We ran r2SCAN+rVV10//rev-vdW-DF2 on the surface reaction Al(C2H5)3* + TiF4* → Al(C2H5)3F* + TiF3* on the Al-terminated γ-TiAl(110) surface (remark: this method puts whole depositions too far uphill; the energy of spin polarization is rev-vdW-DF2's; the slab's lower magnetic state isn't used) and found that its reaction energy (each species adsorbed separately) is 0.76 eV. When the reaction H2O(g) → OH* + H* (dissociative adsorption) at neighbouring atoms of two dimers in one row (bare Si and bare Si) on clean (001) surface of silicon with 2×1 periodicity (2.36 nm² surface cell) is calculated with HSE06-D3(BJ)//r2SCAN+rVV10 (remark: not checked against measurements; the path was followed in a higher electronic state), the reaction energy (from the separated reactants to the product) is -2.38 eV. We ran RPBE//rev-vdW-DF2 on CH loss from cyclo[C(CCH)CHCHCHCH]* on Mo(110) to give cyclo[C(C)CHCHCHCH]* and CH* (remark: not checked against measurements) and found that its reaction energy (each species adsorbed separately) is -0.05 eV. We ran r2SCAN+rVV10//rev-vdW-DF2 on Al(CH3)3I(ads) → Al(CH3)3(ads) + I(ads) on Al-terminated Al3Ti(110) (remark: this method puts whole depositions too far uphill) and found that its reaction energy (each species adsorbed separately) is -0.53 eV. We ran HSE06-D3(BJ)//r2SCAN+rVV10 on the reaction C2H4(g) → C2H4* (addition to dangling bonds; one C atom bonds to each site) at two neighbouring top atoms (bare Si and bare Si) on 4H-SiC (0001) surface with the remaining sites H-covered (0.98 nm² surface cell) (remark: not checked against measurements; its electronic state is in doubt) and found that its reaction energy (from the separated reactants to the product) is -4.16 eV. We ran optB88-vdW//rev-vdW-DF2 on MoO2Cl2(ads) → MoOCl2(ads) + O(ads) on Si-terminated Mo5Si3(110) (remark: this method puts whole depositions too far uphill) and found that its reaction energy (each species adsorbed separately) is -1.01 eV. When the reaction O-H* + HfCp(NMe2)3 → O-Hf(C5H5)(NMe2)2* + HNMe2 (HfCp(NMe2)3 = (cyclopentadienyl)tris(dimethylamido)hafnium) at a full inhibitor layer of HCOOH (bound by HCOOH + OH* → CHO2* + H2O; 4.1 per nm²), less one molecule per cell, on a-SiO2 (4.1 OH/nm²) (1.45 nm² supercell) is calculated with ωB97M-V//r2SCAN+rVV10 (remark: not checked against measurements; one patch of a glass that a learned potential made; other bonds change too; the slab has a lower form), the reaction energy (from the separated reactants to the adsorbed products) is -2.11 eV and the reaction energy (from the separated reactants to the separated products) is -1.64 eV. We ran rev-vdW-DF2//r2SCAN+rVV10 on the reaction O-H* + HfCp(NMe2)3 → O-Hf(C5H5)(NMe2)2* + HNMe2 (HfCp(NMe2)3 = (cyclopentadienyl)tris(dimethylamido)hafnium) at a full inhibitor layer of butylamine (bound by BuNH2 + OH* → C4H10N* + H2O; 4.2 per nm²), less one molecule per cell, on amorphous HfO2 with 6.7 OH per nm² (1.19 nm² cell) (remark: not checked against measurements; a surface atom is drawn up, over an unknown barrier; one patch of a glass that a learned potential made; the separated products may be too high) and found that its reaction energy (from the separated reactants to the separated products) is -0.05 eV.